Computed values

We ran ωB97M-V/SMD//B3LYP-D4 with no outer waters on aqueous-phase [VO(NH3)(OH)(H2O)3]+ (distorted O_h, 2S+1 = 2) and found that its HOMO energy level (E_HOMO) is -9.831 eV, its ε_LUMO (orbital may be diffuse) is 0.482 eV, its ΔG_solv (implicit solvent) is -366.0 kJ mol⁻¹ and its molecular dipole moment referenced to the center of mass is 11.53 D.
We ran ωB97M-V/SMD//B3LYP-D4 with no outer waters on aqueous-phase [Hf(HPO4)(OH)(H2O)4]+ (pentagonal bipyramidal, singlet, ligand bound by 2 phosphoryl O, protonated at phosphoryl O; ligand, in any protonation state: phosphate) and found that its HOMO energy level (E_HOMO) is -10.696 eV, its ε_LUMO (orbital may be diffuse) is 0.400 eV, its ΔG_solv (implicit solvent) is -594.6 kJ mol⁻¹ and its molecular dipole moment referenced to the center of mass is 30.90 D.
When [Pd(C5H7O2)(OH)(H2O)] in aqueous solution (square planar, singlet, ligand bound by 2 carbonyl O; ligand, in any protonation state: acetylacetonate) is calculated with ωB97M-V/SMD//B3LYP-D4 with no outer waters, the HOMO energy level (E_HOMO) is -8.827 eV, the ε_LUMO (orbital may be diffuse) is 0.441 eV, the ΔG_solv (implicit solvent) is -82.0 kJ mol⁻¹ and the dipole moment is 6.85 D.
When aqueous-phase [Mn(C6H5O2)(H2O)4]+ (octahedral, sextet, ligand bound by 1 phenolic O and 1 phenolic OH, protonated at coordinated phenolic O; ligand, in any protonation state: catecholate) is calculated with ωB97M-V/SMD//B3LYP-D4 with no outer waters, the HOMO energy level (E_HOMO) is -7.728 eV, the ε_LUMO (orbital may be diffuse) is 0.427 eV, the ΔG_solv (implicit solvent) is -360.2 kJ mol⁻¹ and the molecular dipole moment referenced to the center of mass is 18.00 D.
When [Pt(C2H3N3)2(H2O)2]²⁺(aq) (square planar, singlet, ligand bound by 2 ring N, protonated at ring N ×2; ligand, in any protonation state: 1,2,4-triazole) is calculated with ωB97M-V/SMD//B3LYP-D4 with no outer waters, the HOMO energy level (E_HOMO) is -10.134 eV, the ε_LUMO (orbital may be diffuse) is 0.452 eV, the ΔG_solv (implicit solvent) is -795.0 kJ mol⁻¹ and the molecular dipole moment referenced to the center of mass is 4.32 D.
When [In(C2HO4)(H2O)5]²⁺(aq) (octahedral, singlet, ligand bound by 1 carboxyl O, protonated at carboxyl O; ligand, in any protonation state: oxalate) is calculated with ωB97M-V/SMD//B3LYP-D4 with no outer waters, the HOMO energy level (E_HOMO) is -10.851 eV, the ε_LUMO (orbital may be diffuse) is -0.103 eV, the ΔG_solv (implicit solvent) is -1121.2 kJ mol⁻¹ and the molecular dipole moment referenced to the center of mass is 29.12 D.
When aqueous [Zn(C4H13N3)(H2O)3]²⁺ (octahedral, singlet, ligand bound by 3 amine N; ligand, in any protonation state: diethylenetriamine) is calculated with ωB97M-V/SMD//B3LYP-D4 with no outer waters, the HOMO energy level (E_HOMO) is -9.640 eV, the ε_LUMO (orbital may be diffuse) is 0.405 eV, the ΔG_solv (implicit solvent) is -804.6 kJ mol⁻¹ and the molecular dipole moment referenced to the center of mass is 6.65 D.
When [Ta(C7H4O3)(OH)3(H2O)] in aqueous solution (distorted octahedral, singlet, ligand bound by 1 carboxyl O and 1 phenolic O; ligand, in any protonation state: salicylate) is calculated with ωB97M-V/SMD//B3LYP-D4 with no outer waters, the HOMO energy level (E_HOMO) is -8.699 eV, the ε_LUMO (orbital may be diffuse) is 0.352 eV, the ΔG_solv (implicit solvent) is -146.2 kJ mol⁻¹ and the dipole moment is 12.85 D.